First-principles data

Within r2SCAN, Co4Fe4Ge3Si [Cm, #8] (remark: doubtful) is found to have a heat of formation of -0.09 eV per atom.
Sc4GaC2Sb [P-6m2] was studied in BEEF-vdW, where its heat of formation equals -0.67 eV per atom.
Al4Co5Pb [P4/mmm, #123] was studied in r2SCAN (remark: doubtful), where its heat of formation equals -0.23 eV per atom.
Within PET-OMat-S (machine-learned potential), Hg3Ni [Pm-3m, #221] is found to have a heat of formation of 0.32 eV per atom.
C4Hf5P [Immm, #71] was studied in BLYP (remark: doubtful: it includes the strain energy of another functional's geometry), where its heat of formation equals -1.00 eV per atom.
Within HSE06, CdCs2Se3SnTe [Cm, #8] is found to have a heat of formation of -0.90 eV per atom.
Within HSE06, HfTe [P63/mmc] (remark: doubtful: it includes the strain energy of another functional's geometry) is found to have a heat of formation of -0.71 eV per atom.
N-Nb2O5 [C2/m, #12] was studied in PBEsol, where its heat of formation equals -2.71 eV per atom. In the lab, Nb2O5 (phase not stated) shows a formation enthalpy of -454 kcal/mol, or -2.81 eV/atom (298 K).